According to DFT-r2SCAN, Ni2Ga in P-3m1 has an electric field gradient Vzz at Ga of 3.65 ×10²¹ V/m², a ηQ(Ga) of 0.00, a magnitude of the Ga quadrupole coupling constant of 15.1 MHz and a highest NQR transition frequency for Ga of 7.54 MHz.
According to DFT-r2SCAN, SrIrO3 in C2/c, #15 has an interband contribution to ε2 at 3 eV of 0.48 and an interband contribution to ε2 at 5 eV of 2.0.
According to r²SCAN+rVV10 shifted to the HSE06 gap, CdNpBr6 in C2/m, #12 has a direct optical absorption onset E_onset at 1 μm⁻¹ of 3.01 eV, a calculated blueshift of the absorption onset from the bandgap of 0.17 eV, a direct optical absorption onset E_onset at 10 μm⁻¹ of 3.43 eV, an α_direct at λ = 589 nm of 0.00 per μm and an ideal solar cell efficiency for a 0.5 μm thick absorber with direct absorption only of 3.9 %.
At the DFT-r2SCAN level, Ba4Cu3Ge20 in Pm-3n, #223 shows an elastic shear modulus of 32.9 GPa, an elastic modulus (E) of 84.4 GPa, a Poisson's ratio (μ) of 0.28, a ρ of 5.97 g/cm³, a bulk modulus of 64.9 GPa and an AU of 0.23.